Simulation summary

| Compound | Symmetry | System | Method | Remark | Result |
|---|---|---|---|---|---|
| HF-induced splitting of the Si–N bond in a water-solvated silicon nitride cluster (SiF3-N(SiH3)2) | - | no further explicit waters, etchant at 1 mol/L, associative path | ωB97M-V/SMD//B3LYP-D4 | this method missed its lab check; ωB97M-V's Si-N barriers are far below those from measured etch rates | gas-phase electronic energy component of the Gibbs free energy of activation at 25 °C 78.1 kJ/mol; solvation part of ΔG_act (continuum model, T = 25 °C) -14.9 kJ/mol; zero-point vibrational energy (ZPVE) contribution to the Gibbs energy of activation at 25 °C 0.3 kJ/mol; thermal contribution to the activation enthalpy (excluding zero-point energy) at 25 °C -2.5 kJ/mol; entropy term (-TΔS) of the free energy barrier at 25 °C 35.2 kJ/mol |
| AlAs | F-43m | Al vacancy at the Al core of the 90° Shockley partial, Burgers vector 1/6⟨112⟩, line along ⟨110⟩, glide plane (111), core structure: glide set, with the double-period reconstruction, one defect per 16.1 Å of line | HSE06 on r²SCAN geometries | the same calculation in r2SCAN missed its lab check in Si; includes the potential of a charged line, which depends on the cell | E_b to the dislocation (E_b > 0 attractive), E_F at midgap, q_core = +1, q_bulk = -2 3.57 eV; dislocation binding energy of the defect with charge +1, positive if attractive 4.09 eV; dislocation binding energy of the defect with charge -1, positive if attractive 2.26 eV |